Simulation summary

| crystal | space group | system | functional | remark | result | expt. |
|---|---|---|---|---|---|---|
| NaAuC2N2 | R-3 | at 5 GPa | hybrid DFT (HSE06) | - | calculated smallest direct gap 1.274 eV | - |
| SnTiS2Se2 | P3m1 | +0.5% biaxial strain in the (0001) plane | rVV10 | - | energy relative to the unstrained cell 0.481 meV/atom; mean in-plane stress, positive in tension 0.655 GPa | - |
| Hg2Be | Amm2 | - | TPSS | - | density of states within about 0.2 eV of the Fermi level 0.293 states/eV per atom | - |
| Hg2AsBr | R3m | on the lattice of Hg2AsCl | PW91 | - | density of states within about 0.2 eV of the Fermi level 0.103 states/eV per atom | - |
| W3MoS4Te4 | Pm | +1% uniaxial strain along [010] | r²SCAN+D3(BJ) | - | density of states within about 0.4 eV of the Fermi level 0.272 states/eV per atom; energy relative to the unstrained cell 1.051 meV/atom; uniaxial stress, positive in tension 1.384 GPa | - |
| rhombohedral BaTiO3 | R3m | +2% biaxial strain in the (0001) plane, other dimensions held | RPBE | - | calculated smallest direct gap 2.988 eV | unstrained BaTiO3 (tetragonal, P4mm): smallest direct gap = 3.05 eV (single crystal, 298 K, from k^2 extrapolation, optical absorption edge) |
| ordered As2Se1.5S1.5 | - | free-standing 2D crystal, +1% uniaxial strain along a shortest lattice vector | DFT (PBE) | - | hole mass (harmonic mean over directions) 0.552 m_e | - |
| Ti2SrBaO6 | Amm2 | -1.2% biaxial strain in the (001) plane | rigid-ion Morse (force field) | doubtful | lowest optical phonon at the zone centre (negative if imaginary) 117.8 cm⁻¹ | - |